Calculated properties

When In2Ga6AsP3Sb4 in Fmm2 is calculated with PET-OMat-S (machine-learned potential), the polycrystalline longitudinal sound velocity is 4.316 km/s, the transverse wave speed cT in a polycrystalline solid is 2.483 km/s and the Debye temperature from elastic constants is 273.4 K.
When Pt6Ni2Al(001) in C2/m (7.7 Å thick film) is calculated with HSE06 (remark: doubtful), the vacuum work function is 5.07 eV.
We ran r2SCAN on Ba2Sc2O2Te3 in C2/m and found that its electron effective mass m* is 0.55 m_e.
When As substituting for Cu in Cu2Al3 in P-3m1 (1 in 12) is calculated with r2SCAN, the cell length a is 4.098 Å, the lattice constant c is 5.167 Å, the ⟨dNN⟩ (dopant site, 11-fold coordination) is 2.898 Å and the change in cell volume per atom is 3.343 %.
We ran r2SCAN+D3(BJ) on Y2SiSe(10-10) in R-3m (3.5 Å thick film) and found that its vacuum work function is 4.05 eV.
We ran PBEsol on K4ZnSb2(11-20) in R-3m (5.9 Å thick film) and found that its E_vac − E_CBM is 1.56 eV.
When Cr_Nb⁰ in Nb2CrMn in P4/mmm (32-site supercell, all Δμ = 0 relative to the elemental phases) is calculated with r2SCAN, the formation enthalpy is 1.02 eV.
When Al substituting for Zn in Y6RhZn in C2/m (1 in 4) is calculated with HISS, the density of states within about 0.4 eV of the Fermi energy is 0.809 states/eV per atom.
When O_i⁰ in Sr4TiCoO8 in Cmmm (28-atom host supercell) is calculated with r2SCAN+rVV10, the max. atomic spin moment ms is 0.808 Bohr magnetons.
When In_Bi in Sc4BiTe3 in I4/mmm (on 1 of 4 sublattice sites) is calculated with HISS, the density of states within about 0.4 eV of the Fermi energy is 0.460 states/eV per atom.
When a sheet of gray As in R-3m (1 layer) is calculated with r2SCAN+D3(BJ), the E_vac − E_CBM is 3.72 eV.
When beta-KSiH3 in Pnma is calculated with GW (G0W0 from r2SCAN), the computed largest Eg near the Fermi energy is 4.373 eV and the computed energy separation between the highest filled and lowest empty states is 4.373 eV.